DFT results

At the RPBE//rev-vdW-DF2 level, the Zn(C₂H₅)₂ adsorbate on the Mo(110) slab with a pre-existing adlayer of 2.3 Cp rings/nm² (slab cell with a surface area of 1.75 nm²) (remark: the same calculation in rev-vdW-DF2 missed its lab check on clean surfaces; an adsorbed state may be short-lived; it may split as it lands; the clean surface's cell may differ in width) shows a change in E_ads with respect to the pristine surface (positive = less strongly bound) of 0.73 eV.